SrSeO3 (space group P21/c) by DFT (r2SCAN) (remark: without LO-TO splitting) -> highest phonon wavenumber at q = 0 (without LO–TO splitting) 828 1/cm
Zr5Al3C (space group P6_3/mcm) by DFT (r2SCAN) -> ZPE-induced relative change in equilibrium volume 0.38 % of volume, V(300 K) 18.88 Å³ per atom, ρ(300 K) 5.37 g cm⁻³, static bulk modulus 108 GPa, bulk modulus K at T = 0 K 107 GPa, bulk modulus K at room temperature 106 GPa
Ba2Zn2As2O (space group C2/m) by hybrid DFT (HSE06) -> electronic part of the relative permittivity (εel) 8.00, refractive index n 2.83, birefringence δ 0.311, normal-incidence reflectance below the band gap 0.228, electronic polarizability volume 26.6 Å³ per formula unit
Zn2VIO7 (space group Pc) by DFT (r2SCAN) -> electronic part of the relative permittivity (εel) 4.30, lattice contribution to the static dielectric constant 9.38, refractive index n 2.07, birefringence δ 0.162, normal-incidence reflectance below the band gap 0.122, electronic polarizability volume 17.8 Å³ per formula unit